DFT results

* CrFeB$_8$ (space group Pmn2$_1$), external pressure of 8 GPa: r²SCAN density of states within about 0.4 eV of the Fermi level 0.178 states/eV per atom
* Cs$_2$BeSi (space group Cmcm): LDA calculated band gap 0.6 eV
* MgCd$_2$HgS$_4$ (space group I$\bar{4}$2m), under uniaxial strain of +0.8% in the [100] direction: r²SCAN mean electron effective mass 0.18 electron masses
* Ca$_3$ScNSb$_2$ (space group Immm): revTPSS density of states within about 0.2 eV of the Fermi level 0.025 states/eV per atom
* Li$_2$CdSiTe$_4$ (space group I$\bar{4}$2m), uniaxial ε_[001] = -2.25%, ε$_⊥$ = 0: B3LYP calculated smallest direct gap 2.453 eV
* Co$_5$Ir (space group P4/mmm), (001) in-plane biaxial strain of -1%: r²SCAN calculated band gap 0.0 eV
* RbPtO$_6$I (space group P$\bar{3}$1m): OFR2 calculated band gap 0.0 eV
* AgSn (space group Pm$\bar{3}$m): GGA-PBEsol volume 21 Å³ per atom